Simulation summary

Formula & System & Method & Remark & Al IAO charge (ground state) [e] \\
\hline
a-Al$_{2}$O$_{3}$-coated a-In$_{3}$GaZn$_{2}$O$_{8}$ & Al atom (bonded to 4 O at 1.77 to 1.82 Å; 2.1 Å from the defect's centre; 2.8 Å into the amorphous Al2O3 from the interface) at an O vacancy (charge +2; 3.3 Å into the amorphous Al2O3 from the interface) in a stack & DFT-HSE06 & one small model of the interface; includes a wider rearrangement of the stack & 1.34 \\